{"compound": "C2Cl4F2", "space_group": "C2/m", "method": "r2SCAN+rVV10", "lattice energy [kJ mol⁻¹]": 59.9}
{"compound": "ReF6", "space_group": "C2/c", "method": "r2SCAN+rVV10", "lattice energy [kJ mol⁻¹]": 56.6}
{"compound": "SbCl3", "space_group": "Pnma", "method": "r2SCAN+D4", "lattice energy [kJ mol⁻¹]": 71.5}
{"compound": "CNBr", "space_group": "Pmmn", "method": "r2SCAN+D4", "lattice energy [kJ mol⁻¹]": 51.4, "E_latt (no dispersion correction) [kJ mol⁻¹]": 35.8}
{"compound": "PtSe2Br6", "space_group": "P-1", "method": "r2SCAN+rVV10", "lattice energy [kJ mol⁻¹]": 243.5}
{"compound": "GaIBr2", "space_group": "C2/m", "method": "r2SCAN+D4", "lattice energy [kJ mol⁻¹]": 87.8}
{"compound": "SbBr3", "space_group": "Pnma", "method": "r2SCAN+D4", "lattice energy [kJ mol⁻¹]": 74.0}
{"compound": "PtBrCl", "space_group": "R-3m", "method": "r2SCAN+rVV10", "lattice energy [kJ mol⁻¹]": 208.6}
{"compound": "S8O", "space_group": "P21", "method": "r2SCAN+D4", "lattice energy [kJ mol⁻¹]": 105.9}
{"compound": "P3N3Br6", "space_group": "R3m", "method": "r2SCAN+D4", "lattice energy [kJ mol⁻¹]": 83.1, "E_latt (no dispersion correction) [kJ mol⁻¹]": 27.1}
{"compound": "As4S4", "space_group": "C2/c", "method": "r2SCAN+D4", "lattice energy [kJ mol⁻¹]": 119.0}
{"compound": "Hg7O6Cl2", "space_group": "P-1", "method": "r2SCAN+rVV10", "lattice energy [kJ mol⁻¹]": 580.4}
{"compound": "PSF3", "space_group": "P21/c", "method": "r2SCAN+D4", "lattice energy [kJ mol⁻¹]": 36.1}
{"compound": "P14Se6", "space_group": "P1", "method": "r2SCAN+D4", "lattice energy [kJ mol⁻¹]": 212.2}
{"compound": "Si2SbH7", "space_group": "Pmn21", "method": "r2SCAN+D4", "lattice energy [kJ mol⁻¹]": 46.7}
{"compound": "GeIBr2", "space_group": "C2/m", "method": "r2SCAN+rVV10", "lattice energy [kJ mol⁻¹]": 91.9}